Simulation summary

clean monoclinic HfO2(-111) surface, recoil ejection of Hf from the surface, 50° off-normal (outward) kick at a random open azimuth on the Hf atom 0.91 Å under the highest atom, 6-fold Hf-O bonded to the surface, 1.31 nm² surface cell at 0 K / r²SCAN molecular dynamics (remark: not checked against measurements) / outward kinetic energy left to the HfO2 once it has escaped (estimated after a recoil of 37.87 eV) 2.78 eV / outward kinetic energy left to the HfO2 once it has escaped (estimated after a recoil of 41.9 eV) 4.96 eV / outward kinetic energy left to the HfO2 once it has escaped (estimated after a recoil of 54.09 eV) 11.41 eV